Simulation summary

r2SCAN+rVV10 gives Ag<sub>2</sub>O<sub>3</sub>(010) [Fdd2] with a NiSi<sub>2</sub>(110) [Fm-3m] overlayer a minimum atom–atom distance between film and substrate of 1.62 Å and an interface dipole (ID) of -1.56 eV.
r2SCAN+rVV10 predicts that Li<sub>2</sub>AgSb(110) [F-43m] with a Ba<sub>3</sub>V<sub>2</sub>O<sub>8</sub>(01-12) [R-3m] overlayer has a work of separation per unit area of 0.755 J/m2, a minimum atom–atom distance between film and substrate of 1.85 Å and an interface dipole (ID) of -1.93 eV.
r2SCAN+rVV10 gives Al(110) [Fm-3m] with a Mo<sub>2</sub>C(010) [Pbcn] overlayer a work of separation per unit area of 3.77 J/m2, a minimum atom–atom distance between film and substrate of 1.96 Å and a contact potential difference of 0.244 eV.
r2SCAN+rVV10 with HSE06 band edges predicts that Pm-3m Sr3SnO(100) on I-42d MgGeAs2(100) (remark: this method failed a lab check: a barrier's change between two metals on one substrate) has a Φ<sub>Bn</sub> of 0.656 eV and a Φ<sub>Bp</sub> of 0.857 eV.